crystal & space group & functional & theoretical band gap [eV] \\
\hline
Rb$_{6}$I$_{3}$Br$_{2}$Cl & C2/m & HSE & 4.9 \\